DFT results

crystal & symmetry & case & theory & DOS within ~0.2 eV of EF [states/eV per atom] & Fermi velocity averaged over the Fermi surface [10⁵ m/s] & spin polarisation of the electronic states near the Fermi level [%] & maximum local spin moment [μ_B] \\
\hline
Mn₂CuAl & Pmmm, orthorhombic & +1.5% shear strain between [010] and [100] & PBE+rVV10L & 0.793 & 3.183 & -35.33 & 2.640 \\